Computed values

* Mg on Hf's site in a stack of monoclinic HfO2(010) between Mo(110) electrodes, 2.8 Å from the electrode's outer plane at interface 1, at a site bonded to 1 Mo + 5 O, 9.4×10¹³ per cm²: PBEsol (remark: one site in one model; includes another atom's leaving its site; not checked against measurements) formation energy at the electrode Fermi energy with respect to hexagonal close-packed Mg and Hf 1.16 eV